## anatase TiO2 (101) (bulk I41/amd, free-standing slab, 4 cation layers), 2×1 surface cell of 39 Å², each face with 1 units of 3 O exchanged for 2 N
r²SCAN+rVV10 results
remark: not checked against measurements
eff. coordination no., cation layer 1 from the surface, avg. of both faces: 4.5
eff. coordination no., cation layer 2 from the surface, avg. of both faces: 5.9